First-principles data

| Formula | Symmetry | System | Method | Remark | Result | observed |
|---|---|---|---|---|---|---|
| IrCo5 intermetallic | P-62m, No. 189 | - | r2SCAN | - | cell volume per atom 11 Å³ per atom | - |
| Ca6O5F(010) | C2/m, No. 12 | 10.1 Å film | HSE06 | doubtful: it includes the strain energy of another functional's geometry | surface energy γ 1.0 J/m² | - |
| D022 VAl3 | I4/mmm | Pt substituting for Al (site 1 of 2), 1 in 27 | HSE06 | - | average DOS within approximately ±0.4 eV of the Fermi level 0.338 states/eV per atom | - |
| NbRu3Ni2Al4 | Amm2 | (010) surface, 8.4 Å film | optB86b-vdW | - | vacuum work function 5.0 eV | - |
| antifluorite Rb2O(110) | - | 4.7 Å film | TM | - | E_vac − E_CBM 1.4 eV | - |
| V12CuGe3 (vanadium copper germanide) | Pmmm, No. 47 | - | HSE06 | - | average DOS within approximately ±0.4 eV of the Fermi level 0.872 states/eV per atom | - |
| Ba4CuAgAu2O8 | I4/mmm | - | PBEsol | - | cell volume per atom 17 Å³ per atom | - |
| MgScNb2N4 (magnesium scandium niobium nitride) | P2/m, No. 10 | O_N defect (next to 2 Mg, 3 Nb and 1 Sc), 1 in 16 | AM05 | doubtful: it includes the strain energy of another functional's geometry | ΔE_sub -2.1 eV | - |
| hexagonal Pd2Ge | - | - | PBEsol | - | average DOS within approximately ±0.4 eV of the Fermi level 0.238 states/eV per atom | - |
| Rb6Na2Au4BiSb3 | Cm, No. 8 | - | HSE06 | - | cell volume per atom 36 Å³ per atom | - |
| BaCa2P2 (barium calcium phosphide) | P-3m1, No. 164 | neutral Va_Ca defect, 45-atom cell | r2SCAN | - | mean outward displacement of first-shell atoms from the defect site 0.202 Å; max. displacement of host atoms 0.341 Å | - |
| chalcopyrite AgInSe2 | I-42d | (110) surface, 8.6 Å film | LDA | - | E_vac − E_CBM 4.8 eV | - |
| Rb2N3I | P4/mbm, No. 127 | Se_I defect, 1 in 8 | PBEsol | - | cell spin magnetic moment 1 μ_B; maximum site-projected spin moment 0.779 μ_B | - |
| Cd2ZnSe3 (cadmium zinc selenide) | Imm2, No. 44 | (010) surface, 6.3 Å film | r2SCAN | - | valence band maximum below the vacuum level 5.7 eV | - |
| BeZnS2 | Pna21 | neutral Cu interstitial, 32-atom cell, from the pure elements | r²SCAN+D3(BJ) | - | energy of formation 3.9 eV | - |
| RhCu4Al5 intermetallic | P4/m, No. 83 | (110) surface, 18.6 Å film | HISS | - | calculated energy band gap 0.0 eV | - |
| La2FeGa10 intermetallic | Fmmm, No. 69 | Zn_Ga defect (site 2 of 4), 1 in 20 | r2SCAN | not the ground state | average DOS within approximately ±0.4 eV of the Fermi level 0.279 states/eV per atom; spin polarization around the Fermi energy -19.75 %; cell spin magnetic moment 3.968 μ_B; maximum site-projected spin moment 2.209 μ_B | - |
| ZnGa2Po4 | I-42m, No. 121 | - | PBEsol | - | a-axis length 6.079 Å; c lattice constant 12.21 Å; ρ_calc 7.662 g/cm3; ⟨d_NN⟩ 2.734 Å; average distance between Po and its 3 nearest neighbours 2.739 Å | - |
| MgAgSe2O6 | C2/m, No. 12 | Sb_Se defect, 1 in 6 | r²SCAN+D3(BJ) | doubtful: the average over energy may be far from the value at the Fermi level itself, and can even change the other way | average DOS within approximately ±0.4 eV of the Fermi level 0.290 states/eV per atom | - |
| Cs2TeCl4Br2(100) | I4/mmm, No. 139 | 7.5 Å film | HISS | - | valence band maximum below the vacuum level 7.1 eV | - |
| Fe8Pt | I4/mmm | (100) surface, 8.6 Å film | r2SCAN | - | total magnetic moment per atom 2.6 Bohr magnetons per atom | - |
| Sc4SeS2 | R-3m | neutral S vacancy, 28-atom cell, from the pure elements | PET-OMAD-S (machine-learned potential) | - | energy of formation 4.6 eV | - |
| TaW intermetallic | P-1, No. 2 | (001) surface, 9.1 Å film | HSE06 | doubtful | average DOS within approximately ±0.2 eV of the Fermi level 0.597 states/eV per atom | - |
| SrPdIn4 intermetallic | P21/m, No. 11 | Ca_Sr defect, 1 in 4 | SG4 | doubtful: it includes the strain energy of another functional's geometry | ΔE_sub 0.1 eV | - |
| Fe7GaAl4 intermetallic | P-3m1, No. 164 | (10-10) surface, 7.0 Å film | r2SCAN | doubtful: the cells may differ in a second way, such as a distortion that only some of them made, so their differences needn't come from the stated change | total magnetic moment per atom 1.4 Bohr magnetons per atom | - |
| BiSb2Te4 | R-3m, No. 166 | two-dimensional structure, 1 layer | r²SCAN+D3(BJ) | - | calculated energy band gap 0.0 eV | - |
| Nb2Ru6B (niobium ruthenium boride) | Fm-3m, No. 225 | - | HSE06 | - | average DOS within approximately ±0.2 eV of the Fermi level 0.258 states/eV per atom | - |
| La2Zn4Ge2CN | C2/m, No. 12 | - | PET-OMAD-S (machine-learned potential) | - | S-wave velocity of the polycrystalline material 2.358 km/s; elastic Debye temperature θ_D 306.6 K | - |
| AgCu2Cl4 (silver copper chloride) | P-42m, No. 111 | neutral Va_Cu defect, 28-atom cell | PBEsol+DMFT | - | largest long-lived d-shell local moment in the paramagnetic state 0.006 μ_B; instantaneous d-shell moment (maximum over sites) 0.158 μ_B | - |
| RbLiRhF6 (rubidium lithium rhodium fluoride) | P312, No. 149 | (11-20) surface, 5.3 Å film | HSE06 | - | maximum site-projected spin moment 0.557 μ_B | - |
| ilmenite NiTiO3 | R-3, No. 148 | - | DD-PBE0 | - | calculated largest E_g near the Fermi energy 2.757 eV; calculated energy separation between the highest filled and lowest empty states 2.757 eV; maximum site-projected spin moment 1.627 μ_B | ordered moment 2.2 μB (trigonal, for Ni, 4.2 K) |
| V2IrTe6 | C2/m | (010) surface, 4.0 Å film | r2SCAN | - | surface energy γ 0.6 J/m² | - |